triclinic Ga₃V(OH)₁₂ (P1, no. 1)
functional: r²SCAN+rVV10
density: 3.85 g/cm³
energy above competing phases: 26 meV/atom
cohesive energy: 4.23 eV/atom

tetragonal Ba₂Eu₂Cu₂Ti₂O₁₁ (P4/mmm, no. 123)
functional: DFT-r2SCAN
density: 6.83 g/cm³
energy above competing phases: 16 meV/atom
cohesive energy: 5.76 eV/atom
states at Fermi level: 0.39 per eV per atom

cubic BaCo₂F₆ (Fm3̄m, no. 225)
functional: r²SCAN+U
density: 4.62 g/cm³
energy above competing phases: 37 meV/atom

defect chalcopyrite MgGa₂Se₄
functional: DFT-PBE
density: 4.30 g/cm³
energy above competing phases: -14 meV/atom
cohesive energy: 3.26 eV/atom